When BaPdSi<sub>3</sub> in #107 is calculated with DFT-r2SCAN, the unscreened intraband plasma energy is 5.01 eV, the lowest bare plasma energy over all polarisations is 3.62 eV, the lowest plasmon energy is 13.81 eV, the fraction of incident sunlight absorbed by an opaque specimen is 43 %, the light transmittance τ<sub>v</sub> of a 10 nm layer is 32 % and the width of the energy range where the principal components of Re ε differ in sign is 0.00 eV.
When AsMg<sub>2</sub>Rh<sub>3</sub> in #166 is calculated with DFT-r2SCAN, the unscreened intraband plasma energy is 3.80 eV, the lowest bare plasma energy over all polarisations is 2.89 eV, the lowest plasmon energy is 15.19 eV, the plasmonic quality factor −ε<sub>1</sub>/ε<sub>2</sub> at 633 nm is 0.21, the fraction of incident sunlight absorbed by an opaque specimen is 38 % and the light transmittance τ<sub>v</sub> of a 10 nm layer is 20 %.
When Ge<sub>7</sub>Zr<sub>10</sub> in #162 is calculated with DFT-r2SCAN, the unscreened intraband plasma energy is 2.47 eV, the lowest bare plasma energy over all polarisations is 1.77 eV, the lowest plasmon energy is 17.78 eV, the fraction of incident sunlight absorbed by an opaque specimen is 49 %, the light transmittance τ<sub>v</sub> of a 10 nm layer is 27 % and the width of the energy range where the principal components of Re ε differ in sign is 0.00 eV.
We ran DFT-r2SCAN on AuBHf in #63 and found that its unscreened intraband plasma energy is 4.45 eV, its lowest bare plasma energy over all polarisations is 2.26 eV, its lowest plasmon energy is 16.36 eV, its fraction of incident sunlight absorbed by an opaque specimen is 49 %, its light transmittance τ<sub>v</sub> of a 10 nm layer is 28 % and its width of the energy range where the principal components of Re ε differ in sign is 0.15 eV.
When AuPt<sub>2</sub>Zr<sub>2</sub> in #127 is calculated with DFT-r2SCAN, the unscreened intraband plasma energy is 4.28 eV, the lowest bare plasma energy over all polarisations is 3.70 eV, the lowest plasmon energy is 12.57 eV, the fraction of incident sunlight absorbed by an opaque specimen is 44 %, the light transmittance τ<sub>v</sub> of a 10 nm layer is 30 % and the width of the energy range where the principal components of Re ε differ in sign is 0.00 eV.
When Ag<sub>5</sub>Ca<sub>2</sub>Zn<sub>12</sub> in #166 is calculated with DFT-r2SCAN, the unscreened intraband plasma energy is 4.80 eV, the lowest bare plasma energy over all polarisations is 4.61 eV, the lowest plasmon energy is 10.08 eV, the plasmonic quality factor −ε<sub>1</sub>/ε<sub>2</sub> at 633 nm is 1.4, the fraction of incident sunlight absorbed by an opaque specimen is 22 % and the light transmittance τ<sub>v</sub> of a 10 nm layer is 28 %.
When CuIn<sub>3</sub>Mg<sub>4</sub> in #123 is calculated with DFT-r2SCAN, the unscreened intraband plasma energy is 8.34 eV, the lowest bare plasma energy over all polarisations is 7.48 eV, the lowest plasmon energy is 11.88 eV, the plasmonic quality factor −ε<sub>1</sub>/ε<sub>2</sub> at 633 nm is 1.8, the fraction of incident sunlight absorbed by an opaque specimen is 15 % and the light transmittance τ<sub>v</sub> of a 10 nm layer is 20 %.
When BaGa in #62 is calculated with DFT-r2SCAN, the unscreened intraband plasma energy is 2.04 eV, the lowest bare plasma energy over all polarisations is 1.41 eV, the lowest plasmon energy is 9.49 eV, the fraction of incident sunlight absorbed by an opaque specimen is 51 %, the light transmittance τ<sub>v</sub> of a 10 nm layer is 26 % and the width of the energy range where the principal components of Re ε differ in sign is 0.00 eV.
When Ag<sub>6</sub>BaGe<sub>2</sub> in #123 is calculated with DFT-r2SCAN, the unscreened intraband plasma energy is 5.04 eV, the lowest bare plasma energy over all polarisations is 4.90 eV, the plasmonic quality factor −ε<sub>1</sub>/ε<sub>2</sub> at 633 nm is 0.23, the fraction of incident sunlight absorbed by an opaque specimen is 37 %, the light transmittance τ<sub>v</sub> of a 10 nm layer is 28 % and the width of the energy range where the principal components of Re ε differ in sign is 0.00 eV.
We ran r2SCAN+rVV10 on Au<sub>2</sub>Ca<sub>2</sub>Sb in #71 and found that its unscreened intraband plasma energy is 4.68 eV, its lowest bare plasma energy over all polarisations is 3.32 eV, its lowest plasmon energy is 11.25 eV, its fraction of incident sunlight absorbed by an opaque specimen is 46 %, its light transmittance τ<sub>v</sub> of a 10 nm layer is 22 % and its width of the energy range where the principal components of Re ε differ in sign is 0.00 eV.
When Al<sub>6</sub>Ga<sub>2</sub>Hf in #12 is calculated with DFT-r2SCAN, the unscreened intraband plasma energy is 5.78 eV, the lowest bare plasma energy over all polarisations is 4.85 eV, the lowest plasmon energy is 15.70 eV, the plasmonic quality factor −ε<sub>1</sub>/ε<sub>2</sub> at 633 nm is 0.32, the fraction of incident sunlight absorbed by an opaque specimen is 26 % and the light transmittance τ<sub>v</sub> of a 10 nm layer is 8 %.
We ran DFT-r2SCAN on Pd<sub>8</sub>Ti<sub>2</sub>Zn in #12 and found that its unscreened intraband plasma energy is 3.16 eV, its lowest bare plasma energy over all polarisations is 3.00 eV, its lowest plasmon energy is 9.07 eV, its fraction of incident sunlight absorbed by an opaque specimen is 38 %, its light transmittance τ<sub>v</sub> of a 10 nm layer is 15 % and its width of the energy range where the principal components of Re ε differ in sign is 0.00 eV.
We ran DFT-r2SCAN on BaCoSi2 in R-3m and found that its unscreened intraband plasma energy is 3.56 eV, its lowest bare plasma energy over all polarisations is 2.01 eV, its lowest plasmon energy is 12.39 eV, its plasmonic quality factor −ε<sub>1</sub>/ε<sub>2</sub> at 633 nm is 0.09, its fraction of incident sunlight absorbed by an opaque specimen is 51 % and its light transmittance τ<sub>v</sub> of a 10 nm layer is 48 %.
When Y6As3P2Te in C2/m is calculated with DFT-r2SCAN, the unscreened intraband plasma energy is 3.23 eV, the lowest bare plasma energy over all polarisations is 3.07 eV, the lowest plasmon energy is 0.96 eV, the transparency window width above the plasmon energy is 0.46 eV, the fraction of incident sunlight absorbed by an opaque specimen is 65 % and the light transmittance τ<sub>v</sub> of a 10 nm layer is 42 %.
We ran DFT-r2SCAN on GaLi<sub>2</sub>Zn in #216 and found that its unscreened intraband plasma energy is 7.39 eV, its lowest plasmon energy is 2.29 eV, its transparency window width above the plasmon energy is 0.27 eV, its plasmonic quality factor −ε<sub>1</sub>/ε<sub>2</sub> at 633 nm is 3.9, its fraction of incident sunlight absorbed by an opaque specimen is 27 % and its light transmittance τ<sub>v</sub> of a 10 nm layer is 83 %.
When Ir<sub>3</sub>Mg<sub>2</sub>PtSi<sub>4</sub> in #115 is calculated with DFT-r2SCAN, the unscreened intraband plasma energy is 4.16 eV, the lowest bare plasma energy over all polarisations is 2.90 eV, the lowest plasmon energy is 20.50 eV, the plasmonic quality factor −ε<sub>1</sub>/ε<sub>2</sub> at 633 nm is 0.18, the fraction of incident sunlight absorbed by an opaque specimen is 39 % and the light transmittance τ<sub>v</sub> of a 10 nm layer is 23 %.
We ran DFT-r2SCAN on AuCaGaLa in #216 and found that its unscreened intraband plasma energy is 4.76 eV, its lowest plasmon energy is 11.37 eV, its plasmonic quality factor −ε<sub>1</sub>/ε<sub>2</sub> at 633 nm is 0.27, its fraction of incident sunlight absorbed by an opaque specimen is 39 %, its light transmittance τ<sub>v</sub> of a 10 nm layer is 26 % and its average interband dielectric loss factor ε″ over the 800–2500 nm band is 24.
We ran DFT-r2SCAN on Cu<sub>6</sub>NiRh in #38 and found that its unscreened intraband plasma energy is 4.07 eV, its lowest bare plasma energy over all polarisations is 3.21 eV, its plasmonic quality factor −ε<sub>1</sub>/ε<sub>2</sub> at 633 nm is 0.59, its fraction of incident sunlight absorbed by an opaque specimen is 32 %, its light transmittance τ<sub>v</sub> of a 10 nm layer is 22 % and its width of the energy range where the principal components of Re ε differ in sign is 0.00 eV.
We ran DFT-r2SCAN on GaSn<sub>3</sub>Sr<sub>2</sub> in #25 and found that its unscreened intraband plasma energy is 4.57 eV, its lowest bare plasma energy over all polarisations is 3.39 eV, its lowest plasmon energy is 11.35 eV, its fraction of incident sunlight absorbed by an opaque specimen is 47 %, its light transmittance τ<sub>v</sub> of a 10 nm layer is 30 % and its width of the energy range where the principal components of Re ε differ in sign is 0.00 eV.
We ran DFT-r2SCAN on InSnY<sub>2</sub> in #38 and found that its unscreened intraband plasma energy is 3.37 eV, its lowest bare plasma energy over all polarisations is 2.15 eV, its lowest plasmon energy is 12.86 eV, its fraction of incident sunlight absorbed by an opaque specimen is 54 %, its light transmittance τ<sub>v</sub> of a 10 nm layer is 33 % and its width of the energy range where the principal components of Re ε differ in sign is 0.00 eV.
We ran r2SCAN+rVV10 on Ir<sub>2</sub>NbTe<sub>6</sub> in #12 and found that its unscreened intraband plasma energy is 2.84 eV, its lowest bare plasma energy over all polarisations is 2.09 eV, its lowest plasmon energy is 19.15 eV, its fraction of incident sunlight absorbed by an opaque specimen is 52 %, its light transmittance τ<sub>v</sub> of a 10 nm layer is 30 % and its width of the energy range where the principal components of Re ε differ in sign is 0.00 eV.
When Nb<sub>2</sub>O<sub>12</sub>P<sub>3</sub> in #15 is calculated with DFT-r2SCAN, the unscreened intraband plasma energy is 0.55 eV, the lowest bare plasma energy over all polarisations is 0.17 eV, the lowest plasmon energy is 0.80 eV, the transparency window width above the plasmon energy is 0.00 eV, the fraction of incident sunlight absorbed by an opaque specimen is 89 % and the light transmittance τ<sub>v</sub> of a 10 nm layer is 98 %.
We ran DFT-r2SCAN on AuCuPd in #107 and found that its unscreened intraband plasma energy is 6.68 eV, its lowest bare plasma energy over all polarisations is 6.63 eV, its plasmonic quality factor −ε<sub>1</sub>/ε<sub>2</sub> at 633 nm is 0.58, its fraction of incident sunlight absorbed by an opaque specimen is 32 %, its light transmittance τ<sub>v</sub> of a 10 nm layer is 29 % and its width of the energy range where the principal components of Re ε differ in sign is 0.00 eV.
When Rh<sub>2</sub>SbSn in #11 is calculated with DFT-r2SCAN, the unscreened intraband plasma energy is 3.56 eV, the lowest bare plasma energy over all polarisations is 2.50 eV, the lowest plasmon energy is 17.71 eV, the fraction of incident sunlight absorbed by an opaque specimen is 48 %, the light transmittance τ<sub>v</sub> of a 10 nm layer is 25 % and the width of the energy range where the principal components of Re ε differ in sign is 0.00 eV.
We ran DFT-r2SCAN on L12 Pt<sub>3</sub>Sn in #221 and found that its unscreened intraband plasma energy is 2.35 eV, its fraction of incident sunlight absorbed by an opaque specimen is 43 %, its light transmittance τ<sub>v</sub> of a 10 nm layer is 10 % and its average interband dielectric loss factor ε″ over the 800–2500 nm band is 19.
When CaMg3Au4 in P4/mmm is calculated with DFT-r2SCAN, the unscreened intraband plasma energy is 7.29 eV, the lowest bare plasma energy over all polarisations is 7.23 eV, the lowest plasmon energy is 10.26 eV, the plasmonic quality factor −ε<sub>1</sub>/ε<sub>2</sub> at 633 nm is 1.6, the fraction of incident sunlight absorbed by an opaque specimen is 16 % and the light transmittance τ<sub>v</sub> of a 10 nm layer is 30 %.
We ran DFT-r2SCAN on Mn2ZnC in P63/mmc and found that its unscreened intraband plasma energy is 3.35 eV, its lowest bare plasma energy over all polarisations is 2.40 eV, its lowest plasmon energy is 13.35 eV, its fraction of incident sunlight absorbed by an opaque specimen is 45 %, its light transmittance τ<sub>v</sub> of a 10 nm layer is 26 % and its width of the energy range where the principal components of Re ε differ in sign is 0.00 eV.
When Au<sub>6</sub>ScZr<sub>2</sub> in #12 is calculated with DFT-r2SCAN, the unscreened intraband plasma energy is 3.35 eV, the lowest bare plasma energy over all polarisations is 3.02 eV, the lowest plasmon energy is 11.65 eV, the fraction of incident sunlight absorbed by an opaque specimen is 48 %, the light transmittance τ<sub>v</sub> of a 10 nm layer is 23 % and the width of the energy range where the principal components of Re ε differ in sign is 0.00 eV.
When Ba3Co4Ge4 in I-43m is calculated with DFT-r2SCAN, the unscreened intraband plasma energy is 1.32 eV, the lowest plasmon energy is 11.97 eV, the plasmonic quality factor −ε<sub>1</sub>/ε<sub>2</sub> at 633 nm is 0.00, the fraction of incident sunlight absorbed by an opaque specimen is 48 %, the light transmittance τ<sub>v</sub> of a 10 nm layer is 30 % and the average interband dielectric loss factor ε″ over the 800–2500 nm band is 33.
We ran r2SCAN+rVV10 on HfScTe<sub>4</sub> in #10 and found that its unscreened intraband plasma energy is 3.31 eV, its lowest bare plasma energy over all polarisations is 2.63 eV, its lowest plasmon energy is 1.19 eV, its transparency window width above the plasmon energy is 0.00 eV, its fraction of incident sunlight absorbed by an opaque specimen is 60 % and its light transmittance τ<sub>v</sub> of a 10 nm layer is 39 %.
When Nb2RuB2 in P4/mnc is calculated with DFT-r2SCAN, the unscreened intraband plasma energy is 3.10 eV, the fraction of incident sunlight absorbed by an opaque specimen is 42 %, the light transmittance τ<sub>v</sub> of a 10 nm layer is 19 % and the average interband dielectric loss factor ε″ over the 800–2500 nm band is 44.
When Hf6PdCu in I4/mmm is calculated with DFT-r2SCAN, the unscreened intraband plasma energy is 3.10 eV, the lowest bare plasma energy over all polarisations is 2.88 eV, the lowest plasmon energy is 15.64 eV, the plasmonic quality factor −ε<sub>1</sub>/ε<sub>2</sub> at 633 nm is 0.26, the fraction of incident sunlight absorbed by an opaque specimen is 38 % and the light transmittance τ<sub>v</sub> of a 10 nm layer is 21 %.